| formula | case | functional | remark | A_iso(¹¹¹Cd) [MHz] | anisotropic ¹¹¹Cd hyperfine coupling constant b (A∥ = a + 2b) [MHz] |
|---|---|---|---|---|---|
| wurtzite gallium nitride | B substitutional on Ga paired with a Cd substitutional on Ga (BGa–CdGa), charge 0, spin 1/2, about C1 symmetry, nucleus: Cd with 4 N at 2.14 to 2.35 Å, part of the defect, 2.35 Å from the atom with the most spin | PBEsol on HSE06 geometries | the isotropic part lacks core polarization | 166 | -27.0 |